Formula  Symmetry  System  Method  Remark  Result  measured
intermetallic Cr3ReFe2Al2  Fmmm  -  AM05  -  density of electronic states g(E) within roughly 0.4 eV on either side of the Fermi level 0.993 states/eV per atom  -
wurtzite AlSb  P63mc  -  r²SCAN  -  a 4.359 Å; c lattice constant 7.184 Å; mass density 4.179 g cm⁻³; mean nearest-neighbor separation 2.675 Å; shortest Al–neighbor distance in the first coordination shell 2.675 Å; longest Al bond length in the first coordination shell 2.686 Å  AlSb (cubic, F-43m): density 4.26 g/cm³ (298 K)
Cd4Zn2Te5Se  Cm  -  PBEsol  -  atomic volume 30.9 Å3/atom  -
Zr2TiCu  P4/mmm  -  PBEsol  -  bulk elastic modulus 117 GPa  -
intermetallic W5Pt  Cmmm  -  PBEsol  -  lowest zone-centre optic mode frequency (negative when imaginary) 44.65 1/cm  -
Cu2HgTiTe4  I-42m  -  PBEsol  -  calculated bandgap 0.00 eV  -
ordered SiSbTe1.5Se1.5  P1  -  HSE06+D3(BJ)  doubtful: it includes the strain energy of another functional's geometry  mixing energy relative to SiSbTe3 and SiSbSe3 in the R-3 structure 4.110 meV per atom  -
Mg3CdO4  Pmmm  -0.75% uniaxial strain along [100]  PBEsol+D3  -  atomic volume 10.3 Å3/atom  -